First-principles data

crystal  symmetry  theory  result
CaCrTeO6  P-31c  r2SCAN  distance between the nearest chromium and oxygen atoms 1.92 Å; distance between the nearest tellurium and oxygen atoms 1.93 Å; distance between the nearest calcium and oxygen atoms 2.39 Å
BaErCuS3  Cmcm  r2SCAN  distance between the nearest copper and sulfur atoms 2.32 Å; distance between the nearest erbium and sulfur atoms 2.68 Å; distance between the nearest barium and sulfur atoms 3.14 Å
SrCu2O2  I4_1/amd  r2SCAN  distance between the nearest copper and oxygen atoms 1.83 Å; distance between the nearest strontium and oxygen atoms 2.45 Å
Ag2GaBO4  I-4  r2SCAN  distance between the nearest boron and oxygen atoms 1.49 Å; distance between the nearest gallium and oxygen atoms 1.85 Å; distance between the nearest silver and oxygen atoms 2.35 Å